Computed values

Ta₄CrW₃N₄ (I4mm, tetragonal) / HSE06 hybrid DFT / calculated electronic band gap 0.00 eV
copper aluminum diselenide (Fdd2, orthorhombic) / DFT-LDA / calculated electronic band gap 0.82 eV; vs observed: CuAlSe2 (I-42d): band gap 2.67 eV (direct)